| Compound | System | Theory | Remark | Optical (vertical) defect level for charge +2 → +1, referenced to the valence band edge of In0.5Ga0.5As [eV] | Lattice relaxation energy following the vertical +2 → +1 transition [eV] | 1D configuration coordinate offset ΔQ, charge states +2/+1 [amu^½ Å] |
|---|---|---|---|---|---|---|
| gallium on the arsenic site near the Al2O3/In0.5Ga0.5As(110) interface | 9.1 Å into the In0.5Ga0.5As from interface 2, the lower (110) face of In0.5Ga0.5As against Al2O3, at a site bonded to 2 Ga + 2 In | hybrid DFT (HSE06) | one site in one model; one charge is only metastable; this method missed its lab check; includes rebonding | 0.08 | 0.30 | 4.5 |